Simulation summary

[r2SCAN] PdP2Br4 [Immm]: principal component of the electric field gradient at the bromine nucleus = 63.69 10²¹ V/m², ηQ(Br) = 0.13, bromine-79 nuclear quadrupole resonance (NQR) frequency = 238.3 MHz, ⁷⁹Br nuclear quadrupole coupling constant = 475.4 MHz
[r2SCAN+rVV10] Cs2PdBr6 [P-3m1], element: Br: principal component of the electric field gradient at the bromine nucleus = 56.60 10²¹ V/m², ηQ(Br) = 0.08, ⁷⁹Br nuclear quadrupole coupling constant = 422.5 MHz, bromine-79 nuclear quadrupole resonance (NQR) frequency = 211.5 MHz
[r2SCAN+rVV10] CsCuBr4 [I4/mcm]: principal component of the electric field gradient at the bromine nucleus = 57.09 10²¹ V/m², ηQ(Br) = 0.22, bromine-79 nuclear quadrupole resonance (NQR) frequency = 214.7 MHz, ⁷⁹Br nuclear quadrupole coupling constant = 426.2 MHz
[r2SCAN+rVV10] SO4Br2 [Fdd2]: principal component of the electric field gradient at the bromine nucleus = 147.83 10²¹ V/m², ηQ(Br) = 0.03, bromine-79 nuclear quadrupole resonance (NQR) frequency = 551.8 MHz, ⁷⁹Br nuclear quadrupole coupling constant = 1103.5 MHz
[r2SCAN+rVV10] KPdBr4F [P4/mcc]: principal component of the electric field gradient at the bromine nucleus = 47.10 10²¹ V/m², ηQ(Br) = 0.40, bromine-79 nuclear quadrupole resonance (NQR) frequency = 180.46 MHz, ⁷⁹Br nuclear quadrupole coupling constant = 351.57 MHz
[r2SCAN+rVV10] Ag2PtBr6 [P-3]: principal component of the electric field gradient at the bromine nucleus = 51.63 10²¹ V/m², ηQ(Br) = 0.23, bromine-79 nuclear quadrupole resonance (NQR) frequency = 194.3 MHz, ⁷⁹Br nuclear quadrupole coupling constant = 385.4 MHz
[r2SCAN+rVV10] CuBr2Cl5 [P2/c]: principal component of the electric field gradient at the bromine nucleus = 121.46 10²¹ V/m², ηQ(Br) = 0.04, bromine-79 nuclear quadrupole resonance (NQR) frequency = 453.4 MHz, ⁷⁹Br nuclear quadrupole coupling constant = 906.7 MHz